Computed values

MgPt4Ge2 [P42/mnm] / r2SCAN meta-GGA / number of electrons in occupied 5d states per Pt atom 9.1 / occupied Pt 5d band center relative to the Fermi level -3.66 eV / number of electrons in occupied 4s states per Ge atom 1.5 / occupied Ge 4s band center relative to the Fermi level -10.02 eV / number of electrons in occupied 4p states per Ge atom 3.0 / occupied Ge 4p band center relative to the Fermi level -4.92 eV
ZrOTe [P4/nmm] / r2SCAN+rVV10 / Pugh's ductility index (B/G) 1.49 / longitudinal elastic wave velocity (vl) 4.03 km s⁻¹ / transverse acoustic velocity 2.40 km s⁻¹ / Debye-averaged speed of sound 2.65 km s⁻¹ / θ_Debye 292 K / glass limit of κ_lat 0.67 W/(m·K)
Gd3Os [Pnma] / r2SCAN meta-GGA / ħω_p 1.47 eV / root-mean-square Fermi velocity 1.85 ×10⁵ m/s / product of electrical resistivity ρ and carrier mean free path λ 46.3 ×10⁻¹⁶ Ω m² / plasma frequency along the direction where it is lowest 1.29 eV / max. plasma freq. 1.61 eV / ρλ along the most favorable axis 40.8 ×10⁻¹⁶ Ω m²
C4H6N6O5 [P21] / r2SCAN+rVV10 / number of electrons in occupied 2p states per N atom 2.8 / occupied N 2p band centre relative to the VBM -5.82 eV
C18H15CrNO3 [P-1] / r2SCAN + spin-orbit coupling / r²SCAN bandgap including SOC 3.14 eV
Ag2SnTe3 [Cc], 119Sn Mössbauer spectrum / r2SCAN+rVV10 / isomeric shift of Sn referred to CaSnO3 or SnO2 2.03 mm/s / electric quadrupole splitting at the tin nucleus 0.82 mm/s / electric field gradient Vzz at Sn -8.96 ×10²¹ V/m² / EFG asymmetry parameter η at the Sn site 0.83
Ba2Ru3B5 [C2] / r2SCAN meta-GGA / ħω_p 2.55 eV / root-mean-square Fermi velocity 3.43 ×10⁵ m/s / product of electrical resistivity ρ and carrier mean free path λ 27.7 ×10⁻¹⁶ Ω m² / plasma frequency along the direction where it is lowest 1.78 eV / max. plasma freq. 3.06 eV / ρλ along the most favorable axis 19.6 ×10⁻¹⁶ Ω m²
Ti3Nb2Ge3 [P63/mcm] / r2SCAN meta-GGA / optical reflectivity R at 450 nm 47 % / optical reflectivity R at 550 nm 53 % / optical reflectivity R at 633 nm 55 % / optical reflectivity R at 650 nm 55 %